Simulation summary

Tl3ClBr2 (space group P-6m2, #187) / DFT-PBEsol / reciprocal of the direction-averaged inverse hole effective mass 0.328 m_e / Voigt–Reuss–Hill shear modulus 5.87 GPa / Hill-averaged Young's modulus 16.14 GPa / elastic constant C11 23.02 GPa / elastic constant C12 18.02 GPa
Sn2Cr3Mo3 (space group R32, #155) / PET-OMat-S (machine-learned potential) (remark: without LO-TO splitting) / maximum zone-center phonon frequency (no LO-TO splitting) 247 cm-1
MnPTe3, free-standing 2D crystal, -1.5% in-plane biaxial strain / DFT-PBEsol / density of states within about 0.2 eV of the Fermi energy 0.714 states/eV per atom / spin polarisation near the Fermi level -44.12 % / largest atomic spin magnetic moment 1.713 Bohr magnetons
ordered Ba0.8Sr0.2ZrO3 (space group Cmmm, #65), +1.5% isotropic strain within the (001) plane / DFT-PBE / unit cell dimension a 6.054 Å / length of lattice vector b 30.25 Å / c-axis length 4.184 Å / density 5.777 g/cm³ / nearest-neighbor distance averaged over all atoms 2.289 Å / smallest first-neighbour distance of zirconium 2.092 Å
ordered In0.75Ga0.25N (space group Pm-3m, #221) / DFT-PBEsol (remark: doubtful) / density of states within about 0.2 eV of the Fermi energy 0.111 states/eV per atom
ordered In0.5Al0.5ScO3 (space group R3, #146), +1.5% isotropic strain within the (0001) plane / DFT-PBE / effective mass of electrons 0.48 m_e
ordered In0.5Ga0.5Sb (space group P3m1, #156) / DFT-PBE / B0 39 GPa
In2Sc3Al3N8 (space group Pm) / PET-OMat-S (machine-learned potential) / B0 144 GPa
fcc calcium metal, -3% axial strain along [001] at fixed cross-section / DFT-PBEsol / density of states within about 0.2 eV of the Fermi energy 1.293 states/eV per atom
RuFeCr2N (space group P4/mmm, #123) / DFT-PBEsol / elastic constant C33 617.6 GPa / elastic constant C44 152.9 GPa
InCd2SbO2 (space group I4/mmm, #139) / DFT-PBEsol / formation energy per atom -0.6 eV per atom
NbScH2 (space group Pmmm, #47), +3.6% isotropic strain within the (100) plane / PET-MAD-S 1.6 (machine-learned potential) / lowest Γ-point phonon frequency excluding acoustic modes (imaginary reported as negative) 205.4 cm-1
Co6PtPd (space group P4/mmm) / DFT-PBEsol / volume 12 Å³/atom
NbTaHfC3 (space group P3m1, #156), -1% [0001] uniaxial strain / DFT-PBE / unit cell dimension a 3.214 Å / c-axis length 7.770 Å / density 11.67 g/cm³ / nearest-neighbor distance averaged over all atoms 2.250 Å / smallest first-neighbour distance of carbon 2.228 Å / longest center-to-vertex distance in the C coordination polyhedron 2.305 Å
NbWS3Te (space group P-6m2, #187), -2.4% axial strain along [11-20] at fixed cross-section / PBE+D3(BJ) / nearest-neighbor distance averaged over all atoms 2.517 Å / smallest first-neighbour distance of niobium 2.441 Å / longest center-to-vertex distance in the Nb coordination polyhedron 2.808 Å
TiMoCo4 (space group F-43m) / DFT (r2SCAN) / density of states within about 0.2 eV of the Fermi energy 1.625 states/eV per atom
CuAu-ordered GaAlAs2 (space group P-4m2) / DFT (LDA) (remark: doubtful) / effective mass of electrons 0.14 m_e
ordered Zr0.5Ti0.5Si0.5Ge0.5 (space group Pmm2, #25) / DFT-PBE / formation energy per atom -0.5 eV per atom
SnZr4Hf3 (space group Pmm2, #25), +1.5% [001] uniaxial strain / DFT-PBE / density of states within about 0.2 eV of the Fermi energy 0.977 states/eV per atom / ΔE vs. the undeformed cell 1.744 meV/atom / applied uniaxial stress (σ > 0 for tension) 1.629 GPa
Zn5MgO6 (space group P3m1, #156), +1% isotropic strain within the (0001) plane / rigid-ion Morse (force field) / volume 12 Å³/atom
rutile titanium(IV) oxide (space group P4_2/mnm, #136), ε_biax = +3% in the (110) plane, all other strains zero / GFN1-xTB (tight binding) / ΔE vs. the undeformed cell 18.85 meV/atom / average in-plane stress (σxx + σyy)/2 (tensile > 0) 10.07 GPa
InGaPSb (space group Pmm2), -2.4% biaxial strain in the (001) plane, other dimensions held / PET-OMAD-S+D3(BJ) (machine-learned potential) / ΔE vs. the undeformed cell 13.00 meV/atom / average in-plane stress (σxx + σyy)/2 (tensile > 0) -3.533 GPa
tungsten dinitride (space group Fd-3m, #227) / HSE06@PBE / calculated band gap 1.6 eV
ordered Sc0.5In0.5N (space group Pna2_1, #33) / DFT (LDA) (remark: doubtful) / reciprocal of the direction-averaged inverse hole effective mass 2.586 m_e